Within r2SCAN meta-GGA, CdIn₂GeP₄ (space group I4̄2m) (constrained to the CdIn₂GeAs₄ lattice) is found to have an average nearest-neighbor distance of 2.509 angstrom and a mean P-site bond distance (CN = 4) of 2.599 angstrom.
Within r2SCAN meta-GGA, Ni5GaAs (space group P4/mmm) (on the lattice of Ni5MgAs) is found to have an average nearest-neighbor distance of 2.405 angstrom and a mean Ga-site bond distance (CN = 12) of 2.544 angstrom.
Within HSE06 hybrid DFT, GaAl₄As₂Sb₃ (space group I4̄m2) (biaxially strained by -1.5% in the (001) plane, cell otherwise fixed) is found to have an average nearest-neighbor distance of 2.548 angstrom, a shortest As–X distance (X in the first shell) of 2.478 angstrom and a maximum first-shell As–neighbour separation r_max of 2.487 angstrom.
Within r2SCAN meta-GGA, Au₈Ag (space group I4/mmm) ([110] axis strained by +1%, remaining dimensions unchanged) (remark: doubtful: the k-mesh, or the interpolation on it, may be too coarse) is found to have an average nearest-neighbor distance of 2.855 angstrom, a shortest Au–X distance (X in the first shell) of 2.853 angstrom and a maximum first-shell Au–neighbour separation r_max of 2.907 angstrom.
La2Mo2C3 (space group C2/m) (on the lattice of Y2Mo2C3) was studied in r2SCAN meta-GGA, where its average nearest-neighbor distance equals 2.195 angstrom and its mean La-site bond distance (CN = 5) equals 2.593 angstrom.
Within r2SCAN meta-GGA, Ru₄Cu (space group I4/m) (+5.4% shear, axes [100] and [001]) is found to have an average nearest-neighbor distance of 2.571 angstrom, a shortest Cu–X distance (X in the first shell) of 2.543 angstrom and a maximum first-shell Cu–neighbour separation r_max of 2.737 angstrom.
Within HSE06 hybrid DFT, Ca₂YRuO₆ (space group C2/m) (constrained to the Ca₂ScRuO₆ lattice) is found to have an average nearest-neighbor distance of 2.000 angstrom and a mean Y-site bond distance (CN = 6) of 2.156 angstrom.
Within DFT (PBEsol), Ti₂CoPt₂CuAl₂ (space group P4̄m2) (+4.5% shear, axes [001] and [100]) (remark: not the ground state) is found to have an average nearest-neighbor distance of 2.553 angstrom, a shortest Pt–X distance (X in the first shell) of 2.566 angstrom and a maximum first-shell Pt–neighbour separation r_max of 2.688 angstrom.
Within r2SCAN+D3(BJ), C₂₆H₁₂Cl₄GaSe₁₄ (space group P2₁/m) (constrained to the C₂₆H₁₂Cl₄GaS₁₄ lattice) is found to have an average nearest-neighbor distance of 1.444 angstrom and a mean first-shell distance at the Se site of 1.875 angstrom.
Within DFT (PBEsol), Cr₃FeCo₄ (space group I4/mmm) (biaxially strained by +3% in the (001) plane, cell otherwise fixed) (remark: doubtful) is found to have an average nearest-neighbor distance of 2.483 angstrom, a shortest Cr–X distance (X in the first shell) of 2.483 angstrom and a maximum first-shell Cr–neighbour separation r_max of 2.520 angstrom.
Within r2SCAN meta-GGA, Ni₂Se₃ (space group R3̄) (biaxially strained by -1.5% in the (0001) plane, cell otherwise fixed) is found to have an average nearest-neighbor distance of 2.384 angstrom, a shortest Se–X distance (X in the first shell) of 2.377 angstrom and a maximum first-shell Se–neighbour separation r_max of 2.438 angstrom.
Nb₃B₄ (space group Immm) (biaxially strained by +2.4% in the (010) plane, cell otherwise fixed) was studied in r2SCAN meta-GGA, where its average nearest-neighbor distance equals 2.106 angstrom, its shortest Nb–X distance (X in the first shell) equals 2.397 angstrom and its maximum first-shell Nb–neighbour separation r_max equals 2.653 angstrom.
Within DFT (PBEsol), In₂AlAs₃ (space group Cm) (constrained to the In₂AlSb₃ lattice) is found to have an average nearest-neighbor distance of 2.712 angstrom and a mean As-site bond distance (CN = 8) of 3.148 angstrom.
MgNb₃Ir₂NiIn₂ (space group Amm2) (constrained to the MgZr₃Ir₂NiIn₂ lattice) was studied in r2SCAN meta-GGA, where its average nearest-neighbor distance equals 2.688 angstrom and its mean Nb-site bond distance (CN = 13) equals 3.058 angstrom.
Within r2SCAN meta-GGA, MgIn₇La₄Pt₂Li₂ (space group P1) (biaxially strained by -1.5% in the (001) plane, cell otherwise fixed) is found to have an average nearest-neighbor distance of 2.852 angstrom, a shortest Li–X distance (X in the first shell) of 2.736 angstrom and a maximum first-shell Li–neighbour separation r_max of 3.364 angstrom.
VSi₂ (vanadium disilicide) (space group I4/mmm) (constrained to the VGe₂ lattice) was studied in r2SCAN meta-GGA, where its average nearest-neighbor distance equals 2.655 angstrom and its mean Si-site bond distance (CN = 10) equals 2.691 angstrom.
Within DFT (PBEsol), NaTaF₃ (space group Imma) (constrained to the NaVF₃ lattice) is found to have an average nearest-neighbor distance of 2.122 angstrom and a mean Ta-site bond distance (CN = 6) of 2.080 angstrom.
C2N4O4Te3 (space group C2/c) (+3% uniaxial strain along [100], other dimensions held) was studied in HSE06+D3, where its average nearest-neighbor distance equals 1.506 angstrom, its shortest N–X distance (X in the first shell) equals 1.226 angstrom and its maximum first-shell N–neighbour separation r_max equals 1.899 angstrom.
CoNb₆ (space group I4/mmm) ([001] axis strained by +1.5%, remaining dimensions unchanged) was studied in r2SCAN meta-GGA, where its average nearest-neighbor distance equals 2.784 angstrom, its shortest Co–X distance (X in the first shell) equals 2.727 angstrom and its maximum first-shell Co–neighbour separation r_max equals 2.727 angstrom.
Within r2SCAN+rVV10, PdSeBr (space group C2/m) (on the lattice of PdSBr) is found to have an average nearest-neighbor distance of 2.423 angstrom and a mean Se-site bond distance (CN = 3) of 2.394 angstrom.
Within DFT (PBEsol), ZrIrCo₄ (space group F4̄3m) ([001] axis strained by +1.5%, remaining dimensions unchanged) is found to have an average nearest-neighbor distance of 2.488 angstrom, a shortest Ir–X distance (X in the first shell) of 2.773 angstrom and a maximum first-shell Ir–neighbour separation r_max of 2.910 angstrom.
Within HSE06+D3, C7H4Cl2O (space group P21) (+3% biaxial strain in the (001) plane, other dimensions held) is found to have an average nearest-neighbor distance of 1.251 angstrom, a shortest H–X distance (X in the first shell) of 1.082 angstrom and a maximum first-shell H–neighbour separation r_max of 1.106 angstrom.
PdCuSn₆ (space group R3̄) (constrained to the PdAuSn₆ lattice) was studied in r2SCAN meta-GGA, where its average nearest-neighbor distance equals 2.706 angstrom and its mean Cu-site bond distance (CN = 6) equals 2.703 angstrom.
CdNiO2 (space group Pmmm) (on the lattice of MgNiO2) was studied in HSE06 hybrid DFT, where its average nearest-neighbor distance equals 2.088 angstrom and its mean Cd-site bond distance (CN = 6) equals 2.091 angstrom.
Within r2SCAN meta-GGA, Sc4Hf2TlIn (space group P4/mmm) (+1.5% biaxial strain in the (001) plane, other dimensions held) is found to have an average nearest-neighbor distance of 3.155 angstrom, a shortest Hf–X distance (X in the first shell) of 3.184 angstrom and a maximum first-shell Hf–neighbour separation r_max of 3.357 angstrom.
Within DFT (PBEsol), Mn₂Ni₂Au (space group P4/mbm) (constrained to the Ti₂Ni₂Au lattice) is found to have an average nearest-neighbor distance of 2.507 angstrom and a mean Mn-site bond distance (CN = 6) of 2.492 angstrom.
Within r2SCAN meta-GGA, CGe₁₃Si₂ (space group P3m1) (biaxially strained by +2% in the (0001) plane, cell otherwise fixed) is found to have an average nearest-neighbor distance of 2.382 angstrom, a shortest C–X distance (X in the first shell) of 2.016 angstrom and a maximum first-shell C–neighbour separation r_max of 2.016 angstrom.
NaNbO₃ (sodium niobate) (space group P4mm) (+1.8% shear, axes [001] and [110]) was studied in HSE06 hybrid DFT, where its average nearest-neighbor distance equals 1.997 angstrom, its shortest O–X distance (X in the first shell) equals 1.824 angstrom and its maximum first-shell O–neighbour separation r_max equals 2.012 angstrom.
Within HSE06 hybrid DFT, n = 3 Ruddlesden–Popper Sr₄Ti₃O₁₀ (+4.5% shear, axes [110] and [001]) is found to have an average nearest-neighbor distance of 2.093 angstrom, a shortest Ti–X distance (X in the first shell) of 1.925 angstrom and a maximum first-shell Ti–neighbour separation r_max of 1.988 angstrom.
Sc₂Si₂O₇ (scandium disilicate) (space group Fd3̄m) (constrained to the Sc₂Ti₂O₇ lattice) was studied in r2SCAN meta-GGA, where its average nearest-neighbor distance equals 1.944 angstrom and its mean Si-site bond distance (CN = 6) equals 1.876 angstrom.
Within r2SCAN meta-GGA, Hg₄ZnS₄Se (space group R3m) (constrained to the Cd₄ZnS₄Se lattice) is found to have an average nearest-neighbor distance of 2.485 angstrom and a mean Hg-site bond distance (CN = 4) of 2.551 angstrom.
Within r2SCAN+D3(BJ), TiTe₃ (titanium tritelluride) (space group P2₁/m) ([100] axis strained by +3%, remaining dimensions unchanged) is found to have an average nearest-neighbor distance of 2.809 angstrom, a shortest Te–X distance (X in the first shell) of 2.799 angstrom and a maximum first-shell Te–neighbour separation r_max of 3.486 angstrom.